Computed values

compound	symmetry	system	functional	remark	result
TiSnS4	-	2D form	PET-OMat-S (machine-learned potential)	-	E_form -0.78 eV per atom
Ru2CoRh	Pmm2	-	DFT (LDA)	not the ground state	magnetic moment per atom 0.24 μB per atom
Ba2LaNbO6	C2/m	-1.6% isotropic strain within the (010) plane	DFT-r2SCAN	-	strain energy per atom 6.291 meV per atom; average in-plane normal stress (+ tensile, − compressive) -3.982 GPa
Mg3CdZn2Se6	P3m1	shear strain of +1.12% between the [1-100] and [0001] directions	MACE-MPA-0 (machine-learned potential)	-	strain energy per atom 0.159 meV per atom; τ_shear 0.171 GPa